Computed values

| compound | space group | case | functional | remark | result | measured |
|---|---|---|---|---|---|---|
| Hf3Pd2Al3 | P-62m, hexagonal | at the lattice parameters of Hf3Pd2In3 | TM | - | near-Fermi-level density of states (DOS, window half-width ≈ 0.2 eV) 0.631 states/eV per atom | - |
| CoPdZrSi2 | F222 | F222 order | r²SCAN | - | near-Fermi-level density of states (DOS, window half-width ≈ 0.4 eV) 0.582 states/eV per atom; ΔE relative to the I-4m2 configuration -25.57 meV/atom | - |
| cupric molybdate | C2/c, monoclinic | - | HSE06 | doubtful: it includes the strain energy of another functional's geometry | enthalpy of formation -1.4 eV/atom | CuMoO4 (P-1): formation enthalpy = -225 kcal/mol (298 K) |
| Hg2TlAlCl4 | Cm | - | AM05 | doubtful: it relaxed to a cell whose proportions differ from the given one's by over 8% | volume per atom 28 Å3/atom | - |
| Hf2ScN | P6_3/mmc, hexagonal | - | PBEsol | - | C33 240.2 GPa; C44 57.61 GPa; VRH Poisson's ratio 0.249; aggregate compressional wave velocity VP 4.771 km s⁻¹; S-wave velocity of the polycrystalline material 2.759 km s⁻¹; Debye temperature ΘD from the average sound velocity 353.1 K | - |
| BaC2 | C2/c | - | PET-OMat-S (machine-learned potential) | - | bulk modulus B0 39 GPa | - |
| Cd5SeTe4 | I-4, tetragonal | - | PET-MAD-S 1.6 (machine-learned potential) | without LO-TO splitting | highest phonon wavenumber at q = 0 (without LO–TO splitting) 165 1/cm | - |
| Fr2NiH4 | I4/mmm, tetragonal | pressure: 4.5 GPa | HSE06 | - | volume per atom 19 Å3/atom | - |
| SnZnSe2 | P3m1, trigonal | - | PBEsol+D3 | - | volume per atom 27 Å3/atom | - |
| In2Al5As4Bi3 | R3m, rhombohedral | - | PET-OMat-S (machine-learned potential) | - | volume per atom 29 Å3/atom | - |
| Cs2NbBr2I4 | I4/mmm, tetragonal | - | vdW-DF3-opt2 | - | near-Fermi-level density of states (DOS, window half-width ≈ 0.2 eV) 1.026 states/eV per atom | - |
| MgZn2F6 | P-31m, trigonal | - | PBEsol | without LO-TO splitting | highest phonon wavenumber at q = 0 (without LO–TO splitting) 469 1/cm | - |